First-principles data

metal–ferroelectric–metal stack (P4mm PbZr0.5Ti0.5O3 (001) film, TiC (001) electrodes, short-circuited), 17 cation planes thick, ending in PbO, ordered alloy, rock-salt TiC strained to fit the film, abrupt single-domain model, planes counted from the interface that the polarization points away from; r2SCAN+rVV10 (remark: not checked against measurements; the electrode is strained by up to 7.7%); polar cation–anion offset (out of plane, cation plane no. 7): 0.41 Å; polar cation–anion offset (out of plane, cation plane no. 8): 0.31 Å; polar cation–anion offset (out of plane, cation plane no. 9): 0.41 Å; polar cation–anion offset (out of plane, cation plane no. 10): 0.31 Å; polar cation–anion offset (out of plane, cation plane no. 11): 0.41 Å; polar cation–anion offset (out of plane, cation plane no. 12): 0.31 Å